CaInLaGa [F4̄3m, No. 216]; PBEsol; enthalpy of formation: -0.5 eV atom⁻¹
Ba2ZnAl7 [P-4m2]; revTPSS; enthalpy of formation: -0.2 eV atom⁻¹
Ta2Nb3V [R-3m]; PBEsol; enthalpy of formation: 0.1 eV atom⁻¹
Ge₃P₄ [P31c, No. 159]; r2SCAN+D3(BJ)-ATM (remark: doubtful: it includes the strain energy of another functional's geometry); enthalpy of formation: 0.2 eV atom⁻¹
Sc₃WRu₄ [P4/mmm, No. 123]; SOGGA; enthalpy of formation: -0.4 eV atom⁻¹
La₃YSc₄Sb₄ [I4mm, No. 107]; PBEsol; enthalpy of formation: -0.9 eV atom⁻¹
Ta₂GaC MAX phase; LDA; enthalpy of formation: -0.6 eV atom⁻¹
WTiSi2 [P4mm]; HSE06; enthalpy of formation: -0.4 eV atom⁻¹